First-principles data

With PBEsol, we obtain for polar orthorhombic (Pca21) Hf0.5Zr0.5O2 with Y on 6.25% of the cation sites and Ta on 6.25% of the cation sites (no applied stress, Hf14Zr14Y2Ta2O64 quasirandom supercell (one configuration), homogeneous reversal via polar-spacer layer interchange) (remark: not checked against measurements; another path to the same state is lower) a polarization switching barrier of 85.9 meV per formula unit. Calculations on anatase-phase TiO2 with 2 Ca substituted for Ti and 2 O atoms removed in a cell of 8 formula units (lowest in energy of the arrangements tried, relaxed to σ_ij = 0, P-1 space group, indexed on the ideal anatase cell with a ≤ b) with PBEsol (remark: not checked against measurements; the anatase cell is probably only metastable; the anatase cell is partly reconstructed) yield a cell parameter a of 3.631 Å, a unit cell parameter b of 4.019 Å, a cell parameter along the c axis of 10.546 Å, a V_f.u. of 38.41 Å3 and a maximum absolute deviation of the lattice angles α, β, γ from 90° of 2.3 deg. With rev-vdW-DF2, we obtain for the reaction NbHCp2* → NbCp2* + H* on Si-terminated NbSi2(10-12) (remark: the surface itself rearranges; the barrier may be far too high, as the path may not begin at the reactant's lowest pose) a length of the breaking Nb-H bond in the transition state of 2.29 Å, a magnitude of the TS imaginary frequency with the slab atoms held fixed of 596 cm⁻¹, a total net Bader charge of the adsorbed species in the TS geometry of -0.21 e and a change in forward activation energy on including zero-point energy of -0.08 eV. Calculations on the reaction O-H* + Mn(EtCp)2 → O-Mn(EtCp)* + EtCpH (first ligand exchange) on α-cristobalite SiO2(101) with 4.9 single silanols per nm² (1.63 nm² cell) with transition-state theory on RPBE//r²SCAN+rVV10 (remark: r2SCAN+rVV10 missed its lab check on barriers; a higher saddle may lie on the way; a spin crossing wasn't calculated; the products lie above the transition state) yield a base-10 logarithm of the rate constant (s⁻¹) at 100 °C, with the adsorbed state as the initial state of -3.4, a base-10 logarithm of the rate constant (s⁻¹) at 200 °C, with the adsorbed state as the initial state of 0.2, a base-10 logarithm of the rate constant (s⁻¹) at 300 °C, with the adsorbed state as the initial state of 2.6 and a base-10 logarithm of the rate constant (s⁻¹) at 400 °C, with the adsorbed state as the initial state of 4.3.